AlB2-type YB2 (P6/mmm) (+1.5% biaxial strain in the (10-10) plane, other dimensions held) was studied in PET-MAD-S 1.6 (machine-learned potential) (remark: without LO-TO splitting), where its top zone-centre optical mode equals 589 cm^-1.

hcp rhenium (under biaxial strain of +1.5% in the (10-10) plane) was studied in GGA-PBEsol, where its lattice constant c equals 4.509 Å, its ρ_calc equals 20.85 g cm⁻³, its ⟨dNN⟩ equals 2.738 Å, its shortest Re–neighbor distance in the first coordination shell equals 2.738 Å, its longest Re–neighbour distance in the first coordination sphere equals 2.792 Å and its out-of-plane strain ε⊥ for the (10-10) orientation equals -1.115 %. Experiment gives unstrained Re (hexagonal, P63/mmc) a = 2.76, c = 4.46 Å and a density of 21 g/cm³ (293.15 K).

Within GGA-PBEsol, trigonal Ta2Nb (P-3m1, no. 164) (at the lattice parameters of NbMo2) (remark: without LO-TO splitting) is found to have a top zone-centre optical mode of 209 cm^-1.

Within PET-OMAD-S (machine-learned potential), rhombohedral YTlS2 (R-3m, no. 166) (at the lattice parameters of KYS2) is found to have a softest optical mode frequency at q = 0 (negative if unstable) of 51.20 cm^-1.